First-principles data

r2SCAN+rVV10 gives the band of the O-H stretch of OH bonded to Ga and Zn (one mode per cell) at the reacting site after the step O-H* + O-AlCl2* → (O)2AlCl* + HCl (earlier: AlCl3 monomer binds at O-H and loses Cl as HCl) on InGaZnO4 (amorphous, surface OH: 6.9 nm⁻²) (1.2 nm² cell) (remark: not checked against measurements; one small patch, and a learned potential made the glass; other bonds also changed, which the equation doesn't show; the product may have lower forms) an absolute IR intensity A per cell (E-field perpendicular to the surface) of 6.5 km/mol.
r2SCAN+rVV10 gives the band of the bend of OH bonded to Si (one mode per cell) at the reacting site after the step La-O-H* + Hf(NMe2)4 → La-O-Hf(NMe2)3* + HNMe2 (earlier: LaCp3 binds at O-H and loses Cp as CpH, then H2O replaces the grafted group's Cp with OH, releasing CpH (twice)) on alpha-cristobalite SiO2 (101) surface carrying 4.9 × 10¹⁴ single silanols/cm² (1.6 nm² cell) (remark: not checked against measurements; other bonds also changed, which the equation doesn't show; the product may have lower forms) an absolute IR intensity A per cell (E-field perpendicular to the surface) of 0.2 km/mol.
r2SCAN+rVV10 predicts that the band of the skeletal bend at CH bonded to two C and two Mo (mixed with the skeletal bend at C bonded to two C, Mo and N; the higher in wavenumber of 2 such; one mode per cell) at the reacting site after the step aniline → NHPh* + H* (aniline dissociates at a bond to H) on pristine Mo(110) slab (1.1 nm² cell) (remark: not checked against measurements; the product may have lower forms) has an absolute IR intensity A per cell (E-field perpendicular to the surface) of 0.7 km/mol.
rev-vdW-DF2 predicts that the band of the Si-N stretch of NH2 bonded to Si (3 modes per cell) at the reacting site before the step N-H* + Mo(NtBu)2(NMe2)2 → N-Mo(NtBu)2(NMe2)* + HNMe2 on β-Si3N4(0001) with 6.0 NH2 and 6.0 NH per nm² (1.5 nm² cell) (remark: not checked against measurements) has an absolute IR intensity A per cell (E-field perpendicular to the surface) of 62 km/mol.